{"formula": "CoNiPt", "sg": "I4mm, #107", "xc": "DFT (r2SCAN)", "absolute value of eQV_zz/h at the nickel nucleus [MHz]": 11.7, "highest ν_NQR(Ni) [MHz]": 5.83}
{"formula": "Ti2Nb2GaC3", "sg": "P63/mmc, #194", "xc": "DFT (r2SCAN)", "absolute value of eQV_zz/h at the niobium nucleus [MHz]": 11.9, "highest ν_NQR(Nb) [MHz]": 1.98, "Ga-site Vzz [×10²¹ V/m²]": -14.3, "electric field gradient asymmetry η at the gallium nucleus": 0.00, "absolute value of eQV_zz/h at the gallium nucleus [MHz]": 58.9, "highest ν_NQR(Ga) [MHz]": 29.5}
{"formula": "ZrCo2Pt", "sg": "P4/mmm", "xc": "DFT (r2SCAN)", "absolute value of eQV_zz/h at the cobalt nucleus [MHz]": 47.5, "highest ν_NQR(Co) [MHz]": 10.1}
{"formula": "CaLa2Pd", "sg": "Pnma, #62", "xc": "DFT (r2SCAN)", "absolute value of eQV_zz/h at the lanthanum nucleus [MHz]": 22.4, "highest ν_NQR(La) [MHz]": 4.29, "Pd-site Vzz [×10²¹ V/m²]": 10.6, "electric field gradient asymmetry η at the palladium nucleus": 0.56, "absolute value of eQV_zz/h at the palladium nucleus [MHz]": 170, "highest ν_NQR(Pd) [MHz]": 48.2}
{"formula": "Pd2Au8In", "sg": "C2/m, #12", "xc": "DFT (r2SCAN)", "absolute value of eQV_zz/h at the indium nucleus [MHz]": 18.8, "highest ν_NQR(In) [MHz]": 2.95}
{"formula": "Cs2RbOCl", "sg": "Cmcm, #63", "xc": "r²SCAN+rVV10", "absolute value of eQV_zz/h at the rubidium nucleus [MHz]": 42.0, "highest ν_NQR(Rb) [MHz]": 22.4, "O-site Vzz [×10²¹ V/m²]": 1.81, "electric field gradient asymmetry η at the oxygen nucleus": 0.20, "absolute value of eQV_zz/h at the oxygen nucleus [MHz]": 1.12, "highest ν_NQR(O) [MHz]": 0.334}
{"formula": "Ca2PtZn2", "sg": "C2/c, #15", "xc": "DFT (r2SCAN)", "absolute value of eQV_zz/h at the zinc nucleus [MHz]": 22.4, "highest ν_NQR(Zn) [MHz]": 6.45}
{"formula": "CsNb6I11", "sg": "P6322", "xc": "r²SCAN+rVV10", "absolute value of eQV_zz/h at the niobium nucleus [MHz]": 75.6, "highest ν_NQR(Nb) [MHz]": 12.4}